First-principles data

| Compound | Symmetry | Theory | Remark | Result |
|---|---|---|---|---|
| Al$_3$PdCa | Pnma | DFT (r2SCAN) | - | formation energy from the elements -0.59 eV per atom |
| GaLaI$_4$ | C2/m | r2SCAN+rVV10 shifted to the HSE06 gap | - | computed energy difference ΔE (absorption onset minus band gap) 0.72 eV; photon energy at which the direct absorption coefficient reaches 10 μm⁻¹ 3.31 eV; α$_{direct}$ at λ = 589 nm 0.00 per μm; ideal solar conversion efficiency of a 0.5 micron thick PV cell without phonon-assisted absorption 5.7 % |
| FrNd(SO4)2 | P-3 | DFT (r2SCAN) | - | formation energy from the elements -2.21 eV per atom |
| Cu$_3$RuSc$_4$ | P4/mmm | DFT (r2SCAN) | metallic, and in good metals electrons carry most of the heat | bulk-to-shear modulus ratio 2.25; longitudinal wave velocity 5.38 km/s; shear sound velocity 2.84 km/s; v$_m$ 3.18 km/s; Debye characteristic temperature 369 K; minimum lattice thermal conductivity κ$_{min}$ 0.94 W m-1 K-1 |
| V2Ir3Pt3 | Pm | DFT (r2SCAN) | - | computed E$_g$^SOC 0.00 eV |
| C$_{16}$H$_{12}$N$_6$O$_6$ | P2$_1$/c | r2SCAN + spin-orbit coupling | - | valence-band spin splitting 0.00 meV; k-linear spin-splitting coefficient of the valence band 0.00 eV Å; spin splitting of the conduction band 0.00 meV; spin-splitting strength α in the conduction band 0.00 eV Å |
| AmMoP$_2$O$_8$ | C2/m | r2SCAN+U | - | hole mass 2° off the a-axis 6.5 m₀; effective hole mass parallel to b 14 m₀; m$_h$* (2° from c*) 19 m₀ |
| Rh$_9$YSr$_2$ | R-3m | DFT (r2SCAN) | - | bulk elastic modulus 143 GPa |
| Ni$_3$Pr$_7$ | P6$_3$mc | DFT (r2SCAN) | - | ρλ along the worst axis 34.3 ×10⁻¹⁶ Ω m² |
| MoVEu$_2$O$_6$ | P-1 | r2SCAN+U | - | first-neighbor distance r(V–O) 1.96 Å; first-neighbor distance r(Mo–O) 2.00 Å; first-neighbor distance r(Eu–O) 2.40 Å |
| AgIrBa$_2$C | P4/mmm | DFT (r2SCAN) | - | mean Bader charge on barium atoms 1.29 e; mean Bader charge on iridium atoms -0.60 e; mean Bader charge on silver atoms -0.82 e; mean Bader charge on carbon atoms -1.15 e |
| Ni$_6$Zr$_2$Ge | P-3m1 | DFT (r2SCAN) | - | mean Bader charge on zirconium atoms 1.67 e; mean Bader charge on nickel atoms -0.51 e; mean Bader charge on germanium atoms -0.26 e |
| C$_{13}$H$_{13}$NO$_5$ | Pc | r2SCAN+rVV10 | - | electric field gradient (EFG) V$_{zz}$ at nitrogen nuclei -2.76 ×10²¹ V/m²; quadrupole asymmetry parameter for nitrogen 0.10; unsigned quadrupole coupling constant (QCC) of N 1.36 MHz; highest-frequency N NQR line 1.06 MHz |
| NpCuBr$_6$ | C2 | r2SCAN+rVV10 | - | net magnetic moment μ 0.00 μB per atom |
| PtRh$_2$YB | P4/mmm | DFT (r2SCAN) | - | interband contribution to ε$_2$ at 0.5 eV 8.9; interband contribution to ε$_2$ at 0.75 eV 13; interband contribution to ε$_2$ at 1 eV 18; interband contribution to ε$_2$ at 1.25 eV 29; interband contribution to ε$_2$ at 1.5 eV 32; interband contribution to ε$_2$ at 2 eV 29 |
| Ga$_4$Mg$_8$Ca | I4/mmm | DFT (r2SCAN) | - | Ga 4s orbital occupancy per atom 1.5; centroid of the occupied Ga 4s PDOS (E$_F$ = 0) -6.23 eV; Ga 4p orbital occupancy per atom 3.3; centroid of the occupied Ga 4p PDOS (E$_F$ = 0) -2.85 eV |
| V$_4$MgO$_{10}$ | Pmm2 | r2SCAN+U | - | cell volume per atom 12.3 A^3/atom |
| IrCoCa$_2$N$_2$ | Pmmm | DFT (r2SCAN) | - | density of states at the Fermi level with spin-orbit coupling 0.16 per eV per atom; cohesive energy with SOC 4.85 eV per atom |
| Ti2AlC | R3m | DFT (r2SCAN) | - | Ti 3d orbital occupancy per atom 2.8; centroid of the occupied Ti 3d PDOS (E$_F$ = 0) -2.22 eV; Al 3p orbital occupancy per atom 2.3; centroid of the occupied Al 3p PDOS (E$_F$ = 0) -2.60 eV; C 2p orbital occupancy per atom 3.3; centroid of the occupied C 2p PDOS (E$_F$ = 0) -3.48 eV |
| MnVBr4 | P2/m | r2SCAN+U+rVV10 | - | m$_e$* 6.20 m₀ |
| Tl$_2$UO$_{10}$P$_2$ | P-1 | DFT (r2SCAN) | - | net magnetic moment μ 0.00 μB per atom |
| PtPd$_5$ | Cmmm | DFT (r2SCAN) | - | interband contribution to ε$_2$ at 3 eV 9.5; interband contribution to ε$_2$ at 5 eV 4.6 |
| PtAgO$_2$ | C2/m | DFT (r2SCAN) | - | formation energy from the elements -0.43 eV per atom |
| pyroxene MnNaGe$_2$O$_6$ | - | r2SCAN+U | - | Curie point temperature 28 K; mean-field ordering temperature 40 K; asymptotic Curie temperature 40 K; spin-wave bandwidth 8.7 meV; spin-wave stiffness 20 meV Å²; exchange stiffness 0.27 pJ/m |